Calculated properties

[r2SCAN+SOC] Nb2Ta3W [Cmmm, No. 65]: E_f = -0.02 eV atom⁻¹
[RPA@r2SCAN] Ca2LaO2 [R-3m, No. 166]: E_f = -2.31 eV atom⁻¹
[LDA] AlCaNi4 [F-43m, No. 216] (remark: doubtful: it includes the strain energy of another functional's geometry): E_f = -0.26 eV atom⁻¹
[SCAN] BaTaNO2 [P4mm]: E_f = -2.64 eV atom⁻¹
[PBEsol] AgGeTi6 [P-6m2, No. 187]: E_f = -0.22 eV atom⁻¹
[r2SCAN] SSeSn [Cc, No. 9]: E_f = -0.41 eV atom⁻¹
[LDA] Ga5NP3As [R3m]: E_f = -0.31 eV atom⁻¹
[PBEsol] NbTaWMo [Pmmm]: E_f = -0.12 eV atom⁻¹